Calculated properties

At the r²SCAN level, FeGa2Se2S2 (space group No. 5) shows a Fe 3d orbital occupancy per atom of 6.4, an iron 3d band centre (filled states only, valence band top at zero) of -3.11 eV, a Ga 4s orbital occupancy per atom of 1.0, a gallium 4s band centre (filled states only, valence band top at zero) of -8.16 eV, a Ga 4p orbital occupancy per atom of 1.7 and a Se 4p orbital occupancy per atom of 4.6.

According to r2SCAN+U+rVV10, RbBa2MnCl8 (space group P-1) has a Rb 4p orbital occupancy per atom of 6.0, a rubidium 4p band centre (filled states only, valence band top at zero) of -8.93 eV, a Ba 5p orbital occupancy per atom of 6.0, a barium 5p band centre (filled states only, valence band top at zero) of -10.89 eV, a Mn 3d orbital occupancy per atom of 5.1 and a manganese 3d band centre (filled states only, valence band top at zero) of -3.86 eV.

At the r²SCAN level, La2Rh2In (space group P4/mbm) shows a La 5d orbital occupancy per atom of 2.1, a barycentre of the filled part of the La 5d band referenced to the Fermi energy of -2.28 eV, a La 4f orbital occupancy per atom of 0.2, a barycentre of the filled part of the La 4f band referenced to the Fermi energy of -1.62 eV, a Rh 4d orbital occupancy per atom of 8.4 and a barycentre of the filled part of the Rh 4d band referenced to the Fermi energy of -2.08 eV.

At the r²SCAN level, Zr5CS5 (space group No. 12) shows a Zr 4d orbital occupancy per atom of 3.0, a C 2p orbital occupancy per atom of 3.3, a barycentre of the filled part of the C 2p band referenced to the Fermi energy of -3.97 eV, a S 3p orbital occupancy per atom of 4.6 and a barycentre of the filled part of the S 3p band referenced to the Fermi energy of -5.15 eV.

According to r²SCAN, Ti2Sn3O10 (titanium tin oxide) (space group No. 35) has an O 2p orbital occupancy per atom of 5.0 and an oxygen 2p band centre (filled states only, valence band top at zero) of -2.65 eV.

According to r²SCAN, ZrTa5Nb6 (space group Immm) has a Zr 4d orbital occupancy per atom of 3.1, a barycentre of the filled part of the Zr 4d band referenced to the Fermi energy of -1.55 eV, a Ta 5d orbital occupancy per atom of 3.9, a barycentre of the filled part of the Ta 5d band referenced to the Fermi energy of -1.62 eV, a Nb 4d orbital occupancy per atom of 4.3 and a barycentre of the filled part of the Nb 4d band referenced to the Fermi energy of -1.66 eV.

According to r²SCAN, Ta2Nb5Ir intermetallic (space group No. 139) has a Ta 5d orbital occupancy per atom of 4.0, a barycentre of the filled part of the Ta 5d band referenced to the Fermi energy of -1.81 eV, a Nb 4d orbital occupancy per atom of 4.3, a barycentre of the filled part of the Nb 4d band referenced to the Fermi energy of -2.03 eV, an Ir 5d orbital occupancy per atom of 7.8 and a barycentre of the filled part of the Ir 5d band referenced to the Fermi energy of -3.56 eV.

At the r²SCAN level, PbUO4 (lead uranate) (space group No. 57) shows a Pb 6s orbital occupancy per atom of 1.9, a lead 6s band centre (filled states only, valence band top at zero) of -5.66 eV, a Pb 6p orbital occupancy per atom of 0.8, a lead 6p band centre (filled states only, valence band top at zero) of -3.45 eV, a U 6d orbital occupancy per atom of 1.7 and a uranium 6d band centre (filled states only, valence band top at zero) of -3.76 eV.

At the r²SCAN level, La2Sn5 (space group Cmmm) shows a Sn 5p orbital occupancy per atom of 2.4 and a barycentre of the filled part of the Sn 5p band referenced to the Fermi energy of -2.45 eV.

At the r²SCAN level, CaMg2Pt2 intermetallic (space group No. 127) shows a Pt 5d orbital occupancy per atom of 9.4 and a barycentre of the filled part of the Pt 5d band referenced to the Fermi energy of -3.29 eV.

According to r2SCAN+U, CaScCr2O8 (space group I-4m2) has a Sc 3d orbital occupancy per atom of 1.1, a barycentre of the filled part of the Sc 3d band referenced to the Fermi energy of -4.68 eV, a Cr 3d orbital occupancy per atom of 3.9, a barycentre of the filled part of the Cr 3d band referenced to the Fermi energy of -5.63 eV, an O 2p orbital occupancy per atom of 4.8 and a barycentre of the filled part of the O 2p band referenced to the Fermi energy of -4.25 eV.

According to r²SCAN, Ac2ScInO6 (actinium scandium indium oxide) (space group No. 14) has an Ac 6d orbital occupancy per atom of 1.1, an actinium 6d band centre (filled states only, valence band top at zero) of -2.18 eV, an Ac 5f orbital occupancy per atom of 0.4, an actinium 5f band centre (filled states only, valence band top at zero) of -1.76 eV, an O 2p orbital occupancy per atom of 4.9 and an oxygen 2p band centre (filled states only, valence band top at zero) of -1.62 eV.

According to r²SCAN, ZrRuPdIn (space group F-43m) has a Zr 4d orbital occupancy per atom of 2.8, a barycentre of the filled part of the Zr 4d band referenced to the Fermi energy of -2.87 eV, a Ru 4d orbital occupancy per atom of 7.5, a barycentre of the filled part of the Ru 4d band referenced to the Fermi energy of -2.12 eV, a Pd 4d orbital occupancy per atom of 9.2 and a barycentre of the filled part of the Pd 4d band referenced to the Fermi energy of -3.94 eV.

At the r2SCAN+rVV10 level, Sr2PdAu3Bi4 intermetallic (space group No. 115) shows a Bi 6p orbital occupancy per atom of 3.7 and a barycentre of the filled part of the Bi 6p band referenced to the Fermi energy of -3.29 eV.

According to r²SCAN, SrHfNi10 intermetallic (space group No. 47) has a Hf 5d orbital occupancy per atom of 3.0, a barycentre of the filled part of the Hf 5d band referenced to the Fermi energy of -3.05 eV, a Ni 3d orbital occupancy per atom of 8.9 and a barycentre of the filled part of the Ni 3d band referenced to the Fermi energy of -1.99 eV.

According to r²SCAN, NbRhIrIn intermetallic (space group No. 119) has an In 5s orbital occupancy per atom of 1.1, a barycentre of the filled part of the In 5s band referenced to the Fermi energy of -7.36 eV, an In 5p orbital occupancy per atom of 2.3 and a barycentre of the filled part of the In 5p band referenced to the Fermi energy of -4.11 eV.

According to r²SCAN, Sr2Ni4GeAs3 (space group No. 115) has an As 4s orbital occupancy per atom of 1.7, a barycentre of the filled part of the As 4s band referenced to the Fermi energy of -11.60 eV, an As 4p orbital occupancy per atom of 4.0 and a barycentre of the filled part of the As 4p band referenced to the Fermi energy of -3.82 eV.

At the r2SCAN+rVV10 level, C3H5CdNO2S (space group No. 19) shows a C 2p orbital occupancy per atom of 2.4, a carbon 2p band centre (filled states only, valence band top at zero) of -5.76 eV, an O 2p orbital occupancy per atom of 4.8, an oxygen 2p band centre (filled states only, valence band top at zero) of -3.81 eV, a S 3p orbital occupancy per atom of 4.7 and a sulfur 3p band centre (filled states only, valence band top at zero) of -1.88 eV.

According to r2SCAN+rVV10, Tl2BaNbCl8 (thallium barium niobium chloride) (space group No. 10) has a Tl 6s orbital occupancy per atom of 1.9, a thallium 6s band centre (filled states only, valence band top at zero) of -4.30 eV, a Tl 6p orbital occupancy per atom of 0.8, a Ba 5p orbital occupancy per atom of 6.0, a barium 5p band centre (filled states only, valence band top at zero) of -12.78 eV and a Nb 4d orbital occupancy per atom of 3.5.

At the r2SCAN+rVV10 level, PbInSe2 (lead indium selenide) (space group No. 8) shows a Pb 6s orbital occupancy per atom of 1.9, a lead 6s band centre (filled states only, valence band top at zero) of -7.77 eV, a Pb 6p orbital occupancy per atom of 1.7, an In 5s orbital occupancy per atom of 1.2, an indium 5s band centre (filled states only, valence band top at zero) of -5.39 eV and an In 5p orbital occupancy per atom of 1.5.

According to r2SCAN+rVV10, Ba6Po5Se (space group No. 12) has a Ba 5p orbital occupancy per atom of 6.0, a barium 5p band centre (filled states only, valence band top at zero) of -12.84 eV, a Po 6p orbital occupancy per atom of 5.4, a polonium 6p band centre (filled states only, valence band top at zero) of -1.01 eV, a Se 4p orbital occupancy per atom of 5.4 and a selenium 4p band centre (filled states only, valence band top at zero) of -1.48 eV.

At the r²SCAN level, Ca2Ir2ZnAl3 intermetallic (space group No. 8) shows an Ir 5d orbital occupancy per atom of 8.5, a barycentre of the filled part of the Ir 5d band referenced to the Fermi energy of -2.73 eV, a Zn 3d orbital occupancy per atom of 10, a barycentre of the filled part of the Zn 3d band referenced to the Fermi energy of -7.23 eV, an Al 3p orbital occupancy per atom of 2.4 and a barycentre of the filled part of the Al 3p band referenced to the Fermi energy of -3.01 eV.

According to r2SCAN+rVV10, In(NH3)F3 (space group No. 39) has a H 1s orbital occupancy per atom of 0.4, a hydrogen 1s band centre (filled states only, valence band top at zero) of -4.88 eV, a F 2p orbital occupancy per atom of 5.7 and a fluorine 2p band centre (filled states only, valence band top at zero) of -1.52 eV.

According to r²SCAN, Zr6CuSn2 intermetallic (space group No. 189) has a Zr 4d orbital occupancy per atom of 3.1, a barycentre of the filled part of the Zr 4d band referenced to the Fermi energy of -1.33 eV, a Cu 3d orbital occupancy per atom of 9.5, a barycentre of the filled part of the Cu 3d band referenced to the Fermi energy of -3.75 eV, a Sn 5s orbital occupancy per atom of 1.3 and a barycentre of the filled part of the Sn 5s band referenced to the Fermi energy of -7.72 eV.

At the r²SCAN level, Mg4Pt2InSi (magnesium platinum indium silicide) (space group No. 187) shows a Pt 5d orbital occupancy per atom of 9.2, a barycentre of the filled part of the Pt 5d band referenced to the Fermi energy of -3.97 eV, an In 5s orbital occupancy per atom of 1.4, a barycentre of the filled part of the In 5s band referenced to the Fermi energy of -6.28 eV, an In 5p orbital occupancy per atom of 3.0 and a barycentre of the filled part of the In 5p band referenced to the Fermi energy of -3.17 eV.

According to r²SCAN, Ca3Ir4Ge4 (calcium iridium germanide) (space group No. 217) has an Ir 5d orbital occupancy per atom of 8.2, a barycentre of the filled part of the Ir 5d band referenced to the Fermi energy of -3.05 eV, a Ge 4s orbital occupancy per atom of 1.5, a barycentre of the filled part of the Ge 4s band referenced to the Fermi energy of -9.30 eV, a Ge 4p orbital occupancy per atom of 3.1 and a barycentre of the filled part of the Ge 4p band referenced to the Fermi energy of -3.60 eV.

At the r²SCAN level, La5YGa6 intermetallic (space group No. 65) shows a Ga 4s orbital occupancy per atom of 1.2, a barycentre of the filled part of the Ga 4s band referenced to the Fermi energy of -5.95 eV, a Ga 4p orbital occupancy per atom of 1.9 and a barycentre of the filled part of the Ga 4p band referenced to the Fermi energy of -1.54 eV.

At the r2SCAN+U+rVV10 level, InCrVCl6 (indium chromium vanadium chloride) (space group No. 149) shows an In 5s orbital occupancy per atom of 1.9, an indium 5s band centre (filled states only, valence band top at zero) of -2.73 eV, an In 5p orbital occupancy per atom of 0.7, a Cr 3d orbital occupancy per atom of 4.5, a chromium 3d band centre (filled states only, valence band top at zero) of -3.84 eV and a V 3d orbital occupancy per atom of 3.6.

At the r2SCAN+rVV10 level, BaSb3 (barium antimonide) (space group No. 12) shows a Ba 5p orbital occupancy per atom of 6.0, a barycentre of the filled part of the Ba 5p band referenced to the Fermi energy of -14.00 eV, a Sb 5s orbital occupancy per atom of 1.8, a barycentre of the filled part of the Sb 5s band referenced to the Fermi energy of -9.44 eV, a Sb 5p orbital occupancy per atom of 3.6 and a barycentre of the filled part of the Sb 5p band referenced to the Fermi energy of -2.83 eV.

According to r²SCAN, Ca3Au4Ge2 (space group C2/m) has an Au 5d orbital occupancy per atom of 9.7, a barycentre of the filled part of the Au 5d band referenced to the Fermi energy of -4.80 eV, a Ge 4s orbital occupancy per atom of 1.7, a barycentre of the filled part of the Ge 4s band referenced to the Fermi energy of -8.51 eV, a Ge 4p orbital occupancy per atom of 3.5 and a barycentre of the filled part of the Ge 4p band referenced to the Fermi energy of -2.86 eV.

According to r²SCAN, ZrRhZnAl intermetallic (space group No. 216) has an Al 3p orbital occupancy per atom of 2.7 and a barycentre of the filled part of the Al 3p band referenced to the Fermi energy of -3.10 eV.

According to r²SCAN, Ba3SrSb2O9 (space group No. 164) has a Ba 5p orbital occupancy per atom of 5.9, a barium 5p band centre (filled states only, valence band top at zero) of -10.80 eV, a Sb 5s orbital occupancy per atom of 0.7, an antimony 5s band centre (filled states only, valence band top at zero) of -7.54 eV, a Sb 5p orbital occupancy per atom of 1.1 and an antimony 5p band centre (filled states only, valence band top at zero) of -4.09 eV.